| Formula | Case | Theory | Remark | Molecular adsorption energy (negative if bound) [eV] |
|---|---|---|---|---|
| a-SiO2 (4.1 OH/nm²) | HfI4 adsorbed on a full inhibitor layer of (dimethylamino)trimethylsilane (bound by SiMe3(NMe2) + H* → SiC3H9* + C2H7N; 2.8 per nm²), 1.45 nm² supercell | HSE06-D3(BJ)//r2SCAN+rVV10 | not checked against measurements; one patch of a glass that a learned potential made; the slab has a lower form | -0.67 |